DFT results

Formula	Space group	System	Functional	ΔE_hydrolysis (to H2S) [eV per H₂O]
trigonal SnTe2S6	P-3	anion: S	r²SCAN+rVV10	0.12